Calculated properties

HSE06 hybrid DFT run on wurtzite GaN, Ge substitutional on N (Ge_N), charge 0, spin 1/2, about C1 symmetry, nucleus: Ga with 3 N at 1.91 to 1.93 Å and 1 Ge at 2.33 Å, 2.33 Å from the atom with the most spin (remark: the isotropic part lacks core polarization) finished: gallium-69 hyperfine parameter along the principal axis of weakest coupling = 151 MHz, middle principal value of A(⁶⁹Ga) by magnitude = 151 MHz, principal value of A(⁶⁹Ga) with the greatest magnitude = 347 MHz